When atomic F on F-precovered Mo(110) (10.7 F/nm²) (supercell area of 1.12 nm²) is calculated with rev-vdW-DF2 (remark: the layer rearranges into a higher form than its reference, and a lower one may exist; the layer has a lower arrangement that the search missed), the shortest interfacial F–Mo bond, adsorbate F to surface Mo is 2.12 Å.